compound  space group  case  theory  remark  result
AgCu2Sn  Pmm2  -  LDA  doubtful: it includes the strain energy of another functional's geometry  formation energy from the elements 0.1 eV/atom
HFeO2  Pmn2_1  under +4.5% shear between [100] and [001]  LDA  -  net magnetization 0.2 μ_B/atom
HZO  Pc  -  PBEsol+U  -  hole effective mass m_h* harmonically averaged over directions 1.753 m_e
Hf2Ti2NbN5  Cm  uniaxial strain ∥ [001]: +1%  MACE-MPA-0 (machine-learned potential)  -  strain energy 1.113 meV atom⁻¹; applied uniaxial stress (σ > 0 for tension) 3.293 GPa